Calculated properties

Formula, System, Functional, Remark, Initial-state O 1s binding energy relative to the average for oxygen in the defect-free film [eV], "O 1s BE shift (initial state only, same atom, defective minus pristine) [eV]"
amorphous InGaZnO4 generated with a cooling rate of 3 K/ps, "O atom (neighbours Zn at 1.96 Å (which has 4 O), In at 2.04 Å (6 O), In at 2.09 Å (6 O); 2.54 Å from the defect) at interstitial H (charge -1; as H on metal; nearest metals Ga at 1.7 Å, Zn at 1.8 Å, Ga at 2.5 Å, In at 2.9 Å and In at 3.2 Å)", r2SCAN, "not checked against measurements; a learned potential made the glass; usually not the lowest form at this charge; without the cell's charged background, about 0.2 eV higher per unit of positive charge; with the core hole its sign may differ", -0.92, -0.76